Computed values

Within HSE06, an O vacancy with added 2 H near the interface of amorphous SiO2 on amorphous InGaZnO4 (model 2) (5.7 Å into the amorphous SiO2 from interface 2) (remark: one site in one model; includes a wider rearrangement of the stack; the passivant doesn't stay bonded at the defect; an unsure charge correction; its depth differs with its charge; not checked against measurements) is found to have a DFT reaction energy of passivation against H2 molecules, E_F at mid-gap in amorphous InGaZnO4 (negative values exothermic) of -1.48 eV. Within HSE06, a C vacancy with added 4 H near the interface of nitrided SiO2 on the polar faces of 4H-SiC (3.8 Å into the 4H-SiC from interface 1, the Si face, (0001), of 4H-SiC against nitrided SiO2) (remark: one site in one model; not checked against measurements) is found to have a passivation reaction energy referenced to H2 molecules, with the Fermi level at midgap of 4H-SiC (negative = exothermic) of -0.39 eV.